Simulation summary

Al(CH₃CH(CH₂)CH₃)(CH₃)* → Al(CH₃CH(CH₂)CH₃)* + CH₃* on the Al-terminated Al₃Ta(110) surface by RPBE//rev-vdW-DF2 (remark: no saddle, as the path falls straight to the products) => ΔE_max of the proposed path vs. adsorbed reactant 0.15 eV
the reaction O2* → 2 O* on Ru(0001) precovered with 2.5 acac per nm², 1.59 nm² cell, acac: acetylacetonate by optB88-vdW//rev-vdW-DF2 (remark: the same calculation in rev-vdW-DF2 missed its lab check on clean surfaces' barriers; an adsorbed state may be short-lived; the barrier may be far too high, as the top wasn't joined to the reactant; no saddle, as the path falls straight to the products) => ΔE_max of the proposed path vs. adsorbed reactant 0.24 eV
elementary step SiHOC(CH₃)(CHC(CH₃)(O))(ads) → acac(ads) + SiH(ads) on the Mo(321) surface, acac: acetylacetonate by RPBE//rev-vdW-DF2 (remark: no saddle, as the path falls straight to the products; the top lies below the separated reactants or products) => ΔE_max of the proposed path vs. adsorbed reactant -0.02 eV
elementary step CHCCCHCHC* → CCHCHC* + CHC* on Ir(211) at an O precoverage of 5.5 nm⁻², lateral cell area: 1.09 nm² by rev-vdW-DF2 (remark: this method missed its lab check on clean surfaces' barriers; the barrier may be far too high, as the top wasn't joined to the reactant; no saddle, as the path falls straight to the products) => ΔE_max of the proposed path vs. adsorbed reactant 1.25 eV, energy at the proposed path's maximum minus that of the non-interacting adsorbed products 1.90 eV